DFT results

r2SCAN run on Mn2Rh4GaGe in R-3m finished: unscreened plasma energy of free electrons = 4.12 eV, lowest plasmon = 19.15 eV, sunlight absorbed by an opaque piece = 48 %, daylight through a 10 nm film = 26 %, width of hyperbolic range = 0.00 eV, mean interband ε2 from 800 to 2500 nm = 24
r2SCAN run on Ca2IrZn3 in R-3m finished: unscreened plasma energy of free electrons = 4.44 eV, least unscreened plasma energy over polarisations = 4.29 eV, lowest plasmon = 11.98 eV, plasmonic quality −ε1/ε2 at 633 nm = 0.58, sunlight absorbed by an opaque piece = 37 %, daylight through a 10 nm film = 32 %
r2SCAN run on ScCu2Zn in Fm-3m finished: unscreened plasma energy of free electrons = 5.66 eV, lowest plasmon = 13.49 eV, plasmonic quality −ε1/ε2 at 633 nm = 1.2, sunlight absorbed by an opaque piece = 34 %, daylight through a 10 nm film = 55 %, mean interband ε2 from 800 to 2500 nm = 31
r2SCAN run on TaRuPdPt in Pmmm finished: unscreened plasma energy of free electrons = 4.53 eV, least unscreened plasma energy over polarisations = 3.89 eV, sunlight absorbed by an opaque piece = 39 %, daylight through a 10 nm film = 10 %, width of hyperbolic range = 0.00 eV, mean interband ε2 from 800 to 2500 nm = 33